gaseous Ni(CO)2(CNMe), name: dicarbonyl(methyl isocyanide)nickel by binary-encounter-Bethe (BEB) theory on Hartree-Fock orbitals with an ωB97M-V threshold (remark: not checked against measurements; its ionization threshold is unsure) => total electron-impact ionization cross section at 8 eV 0.0685 Å², total electron-impact ionization cross section at 10 eV 0.360 Å², total electron-impact ionization cross section at 12 eV 0.718 Å²
gaseous SiMe2(tBu), name: (tert-butyl)dimethylsilicon by binary-encounter-Bethe (BEB) theory on G0W0 levels//ωB97X-D3(BJ) (remark: not checked against measurements) => total electron-impact ionization cross section at 8 eV 0.108 Å², total electron-impact ionization cross section at 10 eV 0.501 Å², total electron-impact ionization cross section at 12 eV 1.25 Å², total electron-impact ionization cross section at 15 eV 3.47 Å², total electron-impact ionization cross section at 20 eV 8.79 Å², total electron-impact ionization cross section at 30 eV 16.1 Å²
gaseous Ni(CO)(CNMe), name: carbonyl(methyl isocyanide)nickel by binary-encounter-Bethe (BEB) theory on G0W0 levels//ωB97X-D3(BJ) (remark: not checked against measurements) => total electron-impact ionization cross section at 8 eV 0.546 Å², total electron-impact ionization cross section at 10 eV 1.34 Å², total electron-impact ionization cross section at 12 eV 2.03 Å², total electron-impact ionization cross section at 15 eV 3.18 Å², total electron-impact ionization cross section at 20 eV 5.84 Å², total electron-impact ionization cross section at 30 eV 10.0 Å²
gaseous WMe3, name: trimethyltungsten by binary-encounter-Bethe (BEB) theory on G0W0 levels//ωB97X-D3(BJ) (remark: not checked against measurements) => total electron-impact ionization cross section at 8 eV 0.179 Å², total electron-impact ionization cross section at 10 eV 0.887 Å², total electron-impact ionization cross section at 12 eV 2.07 Å², total electron-impact ionization cross section at 15 eV 4.35 Å², total electron-impact ionization cross section at 20 eV 8.43 Å², total electron-impact ionization cross section at 30 eV 13.6 Å²
gaseous SbMe2(NiPr2), name: (diisopropylamido)dimethylantimony by binary-encounter-Bethe (BEB) theory on G0W0 levels//ωB97X-D3(BJ) (remark: not checked against measurements) => total electron-impact ionization cross section at 8 eV 0.0560 Å², total electron-impact ionization cross section at 10 eV 0.830 Å², total electron-impact ionization cross section at 12 eV 2.02 Å², total electron-impact ionization cross section at 15 eV 5.41 Å², total electron-impact ionization cross section at 20 eV 12.9 Å², total electron-impact ionization cross section at 30 eV 23.2 Å²
gaseous HfEt, name: ethylhafnium by binary-encounter-Bethe (BEB) theory on Hartree-Fock orbitals with an ωB97M-V threshold (remark: not checked against measurements; its ionization threshold is unsure) => total electron-impact ionization cross section at 8 eV 1.13 Å², total electron-impact ionization cross section at 10 eV 2.54 Å², total electron-impact ionization cross section at 12 eV 3.87 Å², total electron-impact ionization cross section at 15 eV 5.59 Å²
gaseous TiCp(OH)2, name: (cyclopentadienyl)dihydroxotitanium by binary-encounter-Bethe (BEB) theory on Hartree-Fock orbitals with an ωB97M-V threshold (remark: not checked against measurements) => total electron-impact ionization cross section at 8 eV 0.0610 Å², total electron-impact ionization cross section at 10 eV 0.366 Å², total electron-impact ionization cross section at 12 eV 1.11 Å², total electron-impact ionization cross section at 15 eV 2.54 Å², total electron-impact ionization cross section at 20 eV 5.94 Å²
gaseous Hf(NMe2)3, name: tris(dimethylamido)hafnium by binary-encounter-Bethe (BEB) theory on G0W0 levels//ωB97X-D3(BJ) (remark: not checked against measurements) => total electron-impact ionization cross section at 8 eV 0.878 Å², total electron-impact ionization cross section at 10 eV 2.36 Å², total electron-impact ionization cross section at 12 eV 4.06 Å², total electron-impact ionization cross section at 15 eV 7.24 Å², total electron-impact ionization cross section at 20 eV 14.1 Å², total electron-impact ionization cross section at 30 eV 23.7 Å²
gaseous TiCp(OMe), name: (cyclopentadienyl)(methoxo)titanium by binary-encounter-Bethe (BEB) theory on G0W0 levels//ωB97X-D3(BJ) (remark: not checked against measurements) => total electron-impact ionization cross section at 8 eV 0.304 Å², total electron-impact ionization cross section at 10 eV 0.994 Å², total electron-impact ionization cross section at 12 eV 2.31 Å², total electron-impact ionization cross section at 15 eV 4.58 Å², total electron-impact ionization cross section at 20 eV 9.05 Å², total electron-impact ionization cross section at 30 eV 15.4 Å²
gaseous RhCp(C2H4), name: (cyclopentadienyl)(ethylene)rhodium by binary-encounter-Bethe (BEB) theory on G0W0 levels//ωB97X-D3(BJ) (remark: not checked against measurements) => total electron-impact ionization cross section at 8 eV 0.284 Å², total electron-impact ionization cross section at 10 eV 1.48 Å², total electron-impact ionization cross section at 12 eV 3.25 Å², total electron-impact ionization cross section at 15 eV 6.34 Å², total electron-impact ionization cross section at 20 eV 11.8 Å², total electron-impact ionization cross section at 30 eV 19.3 Å²
gaseous Ir(EtCp), name: (ethylcyclopentadienyl)iridium by binary-encounter-Bethe (BEB) theory on G0W0 levels//ωB97X-D3(BJ) (remark: not checked against measurements) => total electron-impact ionization cross section at 8 eV 0.676 Å², total electron-impact ionization cross section at 10 eV 2.33 Å², total electron-impact ionization cross section at 12 eV 4.23 Å², total electron-impact ionization cross section at 15 eV 7.58 Å², total electron-impact ionization cross section at 20 eV 13.3 Å², total electron-impact ionization cross section at 30 eV 21.0 Å²
gaseous MoCp2Br, name: bromobis(cyclopentadienyl)molybdenum by binary-encounter-Bethe (BEB) theory on Hartree-Fock orbitals with an ωB97M-V threshold (remark: not checked against measurements; its ionization threshold is unsure) => total electron-impact ionization cross section at 8 eV 0.289 Å², total electron-impact ionization cross section at 10 eV 1.21 Å², total electron-impact ionization cross section at 12 eV 3.40 Å²